Computed values

1. Sr3AgAsTe2 (space group P63/mmc): DFT (r2SCAN) electronic permittivity by r2SCAN 7.83
2. BeGeO6Te (space group P42nm): DFT (r2SCAN) electronic permittivity by r2SCAN 4.07
3. Al2BN3 (space group Cmc21): DFT (r2SCAN) electronic permittivity by r2SCAN 4.41
4. Ca2Si (space group Fm-3m): DFT (r2SCAN) electronic permittivity by r2SCAN 9.70
5. MgSe (space group P63/mmc): DFT (r2SCAN) electronic permittivity by r2SCAN 4.64; vs experiment: MgSe (rock-salt, Fm-3m): electronic permittivity 5.95
6. Al4Cu5LiMg3Se16Zn4 (space group P1): DFT (r2SCAN) electronic permittivity by r2SCAN 6.36
7. BeN4Si2Zn (space group Pc): DFT (r2SCAN) electronic permittivity by r2SCAN 4.56
8. defect chalcopyrite Ga2HgS4: DFT (r2SCAN) electronic permittivity by r2SCAN 6.07
9. B2BeP4Si (space group I-4): DFT (r2SCAN) electronic permittivity by r2SCAN 9.27
10. BeHg2S4Zn (space group I-4): DFT (r2SCAN) electronic permittivity by r2SCAN 6.79
11. BiSc3Ti5O16 (space group C2/m): DFT (r2SCAN) electronic permittivity by r2SCAN 5.22
12. Se3Te6TlZn8 (space group P1): DFT (r2SCAN) electronic permittivity by r2SCAN 8.57
13. Mg2Nb3O20Pb4Sb (space group Cm): DFT (r2SCAN) electronic permittivity by r2SCAN 5.62
14. In2MgN4Sn (space group Pmn21): DFT (r2SCAN) electronic permittivity by r2SCAN 6.61
15. GeS2 (space group I-42d): DFT (r2SCAN) electronic permittivity by r2SCAN 5.20
16. HgO7Zn6 (space group P63): DFT (r2SCAN) electronic permittivity by r2SCAN 5.82
17. CuLaTe2 (space group Pnma): DFT (r2SCAN) electronic permittivity by r2SCAN 11.77
18. GeMgO6Te (space group P-31c): DFT (r2SCAN) electronic permittivity by r2SCAN 3.47
19. CdIn2N4Si (space group Pmn21): DFT (r2SCAN) electronic permittivity by r2SCAN 6.13
20. O7Sr2Ta2 (space group Cmc21): DFT (r2SCAN) electronic permittivity by r2SCAN 4.12
21. ZnAu3O4 (space group R-3m): DFT (r2SCAN) electronic permittivity by r2SCAN 5.19
22. Mg2SeS (space group R-3m): DFT (r2SCAN) electronic permittivity by r2SCAN 5.33
23. CdLi3O5Sb (space group P-1): DFT (r2SCAN) electronic permittivity by r2SCAN 3.68
24. GeOSi3 (space group P3): DFT (r2SCAN) electronic permittivity by r2SCAN 9.32
25. CaCdF6Hg (space group P-6): DFT (r2SCAN) electronic permittivity by r2SCAN 3.00
26. AlAs3In2 (space group Cmc21): DFT (r2SCAN) electronic permittivity by r2SCAN 10.17
27. Br7Cl24I12NaSb4 (space group P1): DFT (r2SCAN) electronic permittivity by r2SCAN 4.54
28. Mg15ZnS16 (space group Im-3m): DFT (r2SCAN) electronic permittivity by r2SCAN 5.07
29. Hg2O7Ta2 pyrochlore: DFT (r2SCAN) electronic permittivity by r2SCAN 6.17
30. BiO3Zn (space group R3): DFT (r2SCAN) electronic permittivity by r2SCAN 6.46
31. Sn3Se2S (space group Pnma): DFT (r2SCAN) electronic permittivity by r2SCAN 14.16
32. O6PbTeTi (space group P312): DFT (r2SCAN) electronic permittivity by r2SCAN 4.68